We ran BEEF-vdW, on RPBE's structures on the (001) surface of Mg5Pd2Pt4Hg [P4/mmm] and found that its BEEF-vdW hydrogen adsorption energy E_ads is -0.02 eV.
We ran BEEF-vdW, on RPBE's structures on the TlNi6Pr12 (100) surface [No. 204] and found that its BEEF-vdW hydrogen adsorption energy E_ads is -0.65 eV, its CO adsorption energy (BEEF-vdW) is -1.84 eV and its ΔΔE_ads(H − CO) from DFT with BEEF-vdW is 1.20 eV.